DFT results

indium aluminum nitride In5AlN6 (space group P3m1), neutral In vacancy (site 4 of 5), 36-atom cell by r2SCAN -> calculated energy separation between the highest filled and lowest empty states 0.037 eV
GaAl5As4Sb2 (space group P3m1), neutral As vacancy (site 3 of 4), 48-atom cell by HISS -> calculated energy separation between the highest filled and lowest empty states 0.000 eV